Calculated properties

Task: estimate the HSE12 result for vanadium tin platinum selenide (VSnPtSe6) [Cm] (opposite spins on successive (110) layers).
Answer: computed energy band gap 0.00 eV

Task: estimate the PBEsol result for rubidium scandium telluride (RbScTe2) [R-3m].
Answer: elastic constant C33 59.78 GPa, elastic constant C44 21.90 GPa, ν_VRH 0.255, aggregate compressional wave velocity VP 3.462 km s⁻¹, polycrystalline shear wave velocity 1.987 km s⁻¹ and elastic Debye temperature θD 205.3 K

Q: What does HSE06 give for the Rh-Ni compound Rh5Ni [P-3m1]?
A: The formation energy is -0.05 eV per atom.

Task: estimate the HSE06 result for magnesium titanium fluoride (MgTiF6) [P-31c].
Answer: computed energy band gap 6.97 eV

Q: What does PBEsol give for barium strontium titanium oxide (BaSr2Ti3O9) [P4/mmm] (under biaxial strain of +1% in the (100) plane) (remark: without LO-TO splitting)?
A: The highest phonon wavenumber at q = 0 (without LO–TO splitting) is 735 cm⁻¹.

Task: estimate the PBEsol result for the Ru-Ni-Cu-Al compound Ru2NiCu2Al5 [Cm].
Answer: electronic density of states near the Fermi level (within about 0.2 eV) 0.463 states/eV per atom

Q: What does HSE06 give for SrCa3MgIn3 [R3m] (R3m order with 25% unlike pairs)?
A: The computed energy band gap is 0.00 eV.

Task: estimate the PBEsol result for MgPd6In [P4/mmm].
Answer: bulk modulus B0 162 GPa